First-principles data

V4MoBC4 [Cmcm], ISPIN = 1 by GGA-PBE => shear modulus μ 193 GPa, tensile modulus 477 GPa
CoAl2O4 [Fd-3m] by r2SCAN+U => shear modulus μ 100 GPa, tensile modulus 259 GPa [measured: Young's modulus = 285 GPa (ceramic, 298 K, extrapolated to zero porosity)]